Calculated properties

amorphous SiO₂ with 4.1 OH/nm², band of the rock of CH3 bonded to O (mixed with the bend of OH bonded to Si; 7 modes per cell) at the reacting site before the step O-H* + O-Hf(OMe)3* → (O)2Hf(OMe)2* + MeOH (earlier: Hf(OMe)4 monomer binds at O-H and loses OMe as MeOH), slab model with a cell area of 1.5 nm² / PBEsol (remark: not checked against measurements; one small patch, and a learned potential made the glass) / infrared intensity (per cell, field normal to the surface) 210 km/mol